Computed values

When a surface S atom (bonded to 2 H; accepting an H bond from S, donating an H bond to S; 2.2 Å above the adsorbate-free surface's top heavy atom) beside reacted HBr (split into Br (on Zn) and H (on S)) on zinc-blende ZnS(110) surface with one H2S for every top-layer Zn, a third of them dissociated into SH and H (adsorbed at an areal density of 0.82/nm²) is calculated with HSE06 ΔSCF on r²SCAN+rVV10 geometries (remark: its lab check passed, but had no case like this; the surface is metastable, as it has a lower form; other products may be lower), the EB(S 2p3/2) (adsorbate-free surface E_vac = 0, calibrated to one experimental line) is 168.29 eV and the S 2p3/2 core-level shift with respect to the substrate line is 1.93 eV.